{"compound": "the reactant complex of the gas-phase abstraction WOCl4 + CH3 → WOCl3 + CH3Cl", "system": "doublet", "method": "ωB97X-D3(BJ)", "d(W–Cl) for the bond broken by the reaction [angstrom]": 2.29, "Mayer bond order for the tungsten–chlorine bond that undergoes cleavage in the reaction": 1.10, "r(C–Cl) for the bond made in the reaction [angstrom]": 3.27, "Mayer bond order of the C–Cl bond formed in the reaction": 0.00}
{"compound": "abstraction reaction WCl₅ + SiH₃ → WCl₄ + SiH₃Cl in the gas phase", "method": "ωB97X-D3(BJ)", "internuclear separation of the reacting W–Cl bond in the first reactant [angstrom]": 2.30, "Mayer bond order in reactant 1 of the W–Cl bond involved in the reaction": 1.10, "q(W) (Hirshfeld, reactant 1) [e]": 0.51}
{"compound": "gaseous WCl4⁺", "system": "doublet, cation of: tungsten tetrachloride", "method": "ωB97X-D3(BJ)", "distance between the central W atom and a coordinating Cl atom [angstrom]": 2.176, "minimum bond angle θ(Cl–W–Cl) [deg]": 107, "largest ∠Cl–W–Cl [deg]": 115}
{"compound": "WOCl₄ + Zn(C₂H₅)₂ → WO(C₂H₅)Cl₃ + Zn(C₂H₅)Cl (gas-phase ligand exchange)", "method": "ωB97X-D3(BJ)", "internuclear separation of the reacting W–Cl bond in the first reactant [angstrom]": 2.28, "Mayer bond order in reactant 1 of the W–Cl bond involved in the reaction": 1.10, "q(W) (Hirshfeld, reactant 1) [e]": 0.69, "internuclear distance of the reacting Zn–C bond in the second reactant [angstrom]": 1.96, "second-reactant Mayer bond order for the Zn–C bond that undergoes reaction": 0.97, "zinc partial charge in reactant 2 (Hirshfeld scheme) [e]": 0.48}